Simulation summary

Crystal & Space group & Case & Method & Remark & Result \\
\hline
gas-phase reaction IrCl(CO)$_{3}$ + CH$_{3}$OH → Ir(CH$_{3}$O)(CO)$_{3}$ + HCl & - & - & ωB97X-D3(BJ) & - & reaction entropy change ΔS at 298 K and a pressure of 1 bar -13.3 J/(mol K); zero-point energy difference (products minus reactants) -10.8 kJ/mol \\
amorphous phase of HfAl$_{2}$O$_{5}$ & - & reaction Hf-O + HF → Hf-F + H-O of one molecule with one Hf-O bond, a single bond of length 2.01 Å selected for low TS energy, target Hf bound to 6 O, departing O bound to 2 Al plus 1 Hf at 107° and 136° from the bond & PBE0-D3(BJ) on r²SCAN+rVV10 geometries & a learned potential made the glass; the molecule falls apart with no barrier; the attacked bond doesn't fully break & computed E$_{g}$(Γ) of the product cell 6.45 eV \\
IGZO (InGaZnO$_{4}$) & P2/m & N-vacancy pair (NO–VO), Ga and Zn ordered in rows, charge +1, on the O site with 2 Ga at 1.88 to 2.15 Å and 2 Zn at 1.97 Å, atom: N with 2 Ga at 1.85 to 1.90 Å and 2 Zn at 2.00 to 2.01 Å, part of the defect & HSE06 ΔSCF on r²SCAN geometries & such values missed their lab check & N 1s core-level shift with respect to N_O in the -1 charge state 1.40 eV \\
diamond cubic silicon & - & C-Pt pair (CSi–PtSi), charge 0, C3v symmetry, atom: the defect's C, with 3 Si and 1 Pt as neighbours & r²SCAN & - & Einstein frequency along the stiffest axis (all other atoms fixed) 577 cm-1; Einstein wavenumber along the intermediate principal axis (all other atoms fixed) 562 cm-1; single-atom vibrational frequency in the softest direction with all other atoms frozen 512 cm-1 \\
bare W(110) surface & - & C atom (in CH3O2S; bonded to 3 H and S) of reacted MeSO3H (split into CH3O2S (on W) and OH (on W)), surface concentration Γ = 0.88 nm⁻² & PBEsol ΔSCF on r²SCAN+rVV10 geometries & not checked against measurements; other products may be lower & core-level C 1s binding-energy shift (relative to C bonded to 3 H and S in gaseous MeSO3H, after adding the adsorbate-free surface's work function) -2.03 eV \\
reaction 2 NiCp2(g) + SiH4(g) → Ni2Si(s) + 4 CpH(g) & - & - & rev-vdW-DF2 & this method missed its lab check, putting depositions too far uphill & ΔE$_{elec}$ of reaction -3.65 eV; free energy change of the reaction at 200 °C, 1 bar of each gas -4.15 eV; free energy change of the reaction at 300 °C, 1 bar of each gas -4.30 eV; free energy change of the reaction at 400 °C, 1 bar of each gas -4.44 eV \\
wurtzite-type AlN with calcium substituted on 33.3% and vanadium on 16.7% of the cation sites & - & zero stress, one Al$_{24}$Ca$_{16}$V$_{8}$N$_{48}$ special quasirandom structure (SQS) & r²SCAN+rVV10 & - & unit-cell volume per cation site 25.48 Å^3; ratio of lattice constants c/a 1.606; mean internal coordinate u 0.3893 \\
the reaction SiH3F* → SiH2F* + H* on Si-terminated PtSi(011) (axes b < a < c) & - & - & harmonic transition-state theory on r²SCAN+rVV10//rev-vdW-DF2 & the same calculation in rev-vdW-DF2 missed its lab check on barriers & log10 k$_{fwd}$ (s⁻¹) at 200 °C 9.0; log10 k$_{fwd}$ (s⁻¹) at 300 °C 9.5; log10 k$_{fwd}$ (s⁻¹) at 400 °C 9.8; log10(k$_{rev}$/s⁻¹) at 300 °C, per site at unit coverages -3.1; log10 of the reaction probability per gas-surface collision at 300 °C -3.0 \\
am-Al$_{2}$O$_{3}$ with a surface OH concentration of 7.2 per nm² & - & surface O atom (bonded to H and Al, and to Si of the adsorbate; donating an H bond to I; 0.3 Å below the adsorbate-free surface's top heavy atom) beside reacted SiI4 (split into I3Si (on O) and I (with no bond to the surface)), surface concentration Γ = 0.90 nm⁻² & r²SCAN on r²SCAN+rVV10 geometries & one small patch, and a learned potential made the glass; the surface is metastable, as it has a lower form; other products may be lower & atoms-in-molecules (AIM) charge on O in the ground state -1.57 e; Bader charge on core-ionised O, counting the hole's positive charge -0.96 e \\
ferroelectric o-phase (Pca21) Hf$_{0.5}$Zr$_{0.5}$O$_{2}$ (001) layer between two grounded Mo (110) contacts & - & film thickness 8 cation layers, ordered cations, bcc Mo constrained to the film's in-plane lattice, abrupt junctions, one domain, P vs. cubic fluorite, N inserted at the top interface at 1/2 per cation of the last plane & TASK on r²SCAN+rVV10 geometries & not checked against measurements & interface-averaged electron Schottky barrier in the up-polarized state minus that in the down-polarized state 0.11 eV \\
Ir & Fm-3m & Rh on Ir's site at the coherent twin boundary on (111) & PBEsol on r²SCAN geometries & not checked against measurements & segregation energy at the site closest to the fault plane (negative = bound) -0.038 eV \\
InMe3 adsorbed on fluorinated rutile TiO2(110), with 5.2 terminal F and 5.2 bridging F per nm² & - & coverage 0.87 per nm², intact & r²SCAN+rVV10 & partly dissociated, with a bond stretched by over 18%; the gap nearly closes, so it's sensitive to the cell and method; the surface is metastable, as it has a lower form; at best metastable, as a reacted form is lower in r2SCAN+rVV10 & surface deformation energy 0.99 eV; E$_{def}$(adsorbate) 1.87 eV; E$_{int}$ between the deformed adsorbate and surface -4.30 eV; nonlocal dispersion contribution to the adsorption energy -0.36 eV \\
amorphous In-Ga oxide (In:Ga = 3:1) & - & In atom (bonded to 5 O; to 6 O without the defect; 2.41 Å from the defect) at an O vacancy (charge +2; the missing O was bonded to 3 In and 1 Ga; nearest metals In at 2.4 Å, In at 2.4 Å, In at 2.7 Å, Ga at 3.0 Å and Ga at 3.5 Å) & LAK on r²SCAN geometries & such values missed their lab check, which had only other elements; a learned potential made the glass; includes a lasting rearrangement of the glass & ¹¹⁵In C_Q -240 MHz \\
monoclinic HfO2 & P21/c & C on O's site next to Sn on Hf's site, charge +4, at a 3-fold site of O, C1 symmetry, local vibrational mode: the 2nd highest of 3 & PBEsol at r²SCAN's lattice & its lab check passed, but had no case like this & harmonic frequency 1349 cm-1 \\
electron-induced dipolar dissociation of gaseous InHF into H⁻ and InF⁺ & - & - & r²SCAN-D4//ωB97X-D3(BJ) & not checked against measurements & thermochemical threshold at 0 K 10.05 eV \\
NbN & Fm-3m & in tension along [100], other stresses relaxed & r²SCAN & in r2SCAN the structure is unstable, or nearly so, even before it's strained & transverse strain ε_[010] under an applied tensile strain of 1% -0.2 %; transverse strain ε_[010] under an applied tensile strain of 2.5% -0.4 %; transverse strain ε_[010] under an applied tensile strain of 5% -0.9 %; transverse strain ε_[010] under an applied tensile strain of 7.5% -1.3 %; transverse strain ε_[010] under an applied tensile strain of 10% -1.7 %; transverse strain ε_[010] under an applied tensile strain of 12.5% -2.1 % \\
isolated Ga⁰–Pb⁰ atom pair & - & most stable electronic state found & scalar-relativistic r²SCAN & - & HOMO eigenvalue at an interatomic distance of 1.4 Å -5.36 eV; HOMO eigenvalue at an interatomic distance of 1.5 Å -5.18 eV; HOMO eigenvalue at an interatomic distance of 1.6 Å -5.02 eV; HOMO eigenvalue at an interatomic distance of 1.8 Å -4.74 eV; HOMO eigenvalue at an interatomic distance of 2 Å -4.48 eV; HOMO eigenvalue at an interatomic distance of 2.2 Å -4.52 eV \\
an extra Ga atom in amorphous SiO2 of ordinary density, built by bond switching & - & charge +3, Fermi level at mid-gap, mean over cells' lowest sites & r²SCAN & not checked against measurements; the glass is a bond-switching model & solution energy referenced to bulk Ga 7.13 eV; insertion energy relative to an isolated Ga atom 4.29 eV \\
cyclo[C(C(CH)(CH$_{3}$))CHCHC(CH$_{2}$)CHCH]* on Ru(0001) & - & - & optB88-vdW//rev-vdW-DF2 & the same calculation in rev-vdW-DF2 missed its lab check & formation energy (reference species: CH$_{4}$(g), H$_{2}$(g)) 7.11 eV \\
monoclinic HfO$_{2}$ of space group P21/c doped with Y (6.25% of cation sites) and Ce (3.12% of cation sites), compensated by vacancies on 1.56% of O sites & - & zero stress, one Hf$_{29}$Y$_{2}$CeO$_{63}$ special quasirandom structure (SQS) & HSE06 on r²SCAN+rVV10 geometries & not checked against measurements & highest occupied electronic level measured from that of the polar Pca2_1 structure, with energies lined up at the anions 0.04 eV; conduction band minimum relative to that of the polar Pca21 phase (aligned at the anions) 0.07 eV \\
ordered In$_{0.75}$Al$_{0.25}$As & P$\bar{4}$3m & Cu replacing In (CuIn), alloy with ordered site occupancies & r²SCAN+rVV10 with HSE06 band edges & such peaks were too low in GaN; this method missed its lab check on levels & photoluminescence peak energy for radiative recombination of a valence-band hole with the defect in charge state -2 0.63 eV \\
conversion of H$_{2}$O and GeH(GeH$_{3}$)(SiH$_{3}$)$_{2}$ to GeH$_{4}$ and GeH(OH)(SiH$_{3}$)$_{2}$ in an aqueous medium & - & 1 M undissociated species in pure water, implicit solvent only & ωB97M-V/SMD//B3LYP-D4 & checked against only a few measurements & Δ$_{r}$G(25 °C) 20.6 kJ/mol; reaction energy (electronic, no ZPE or thermal corrections) 40.3 kJ/mol \\
adsorbate-free β-Si$_{3}$N$_{4}$(0001) & - & C atom (in CH3; bonded to 3 H, and to Si of the surface; one of 3 alike) of reacted GaMe3 (split into Ga (on N) and 3 × CH3 (on Si)), surface concentration Γ = 0.67 nm⁻² & r²SCAN ΔSCF on r²SCAN+rVV10 geometries & its lab check passed, but had no case like this; the surface is metastable, as it has a lower form; other products may be lower & C 1s core-level binding energy (CLBE, from the surface's pre-adsorption vacuum level, aligned to one measured peak) 289.42 eV \\
bulk GaAs (F-43m) in which Sn substitutes for 6.25% of the Ga (N_Sn = 1.4×10²¹ cm⁻³) & - & periodically doped with neutral impurities, r2SCAN cell parameters from before doping & r²SCAN & the same calculation in HSE06 missed its lab check & change in the electron optical mass on including SOC (rigid bands of the undoped host filled with as many electrons) 0.0 % \\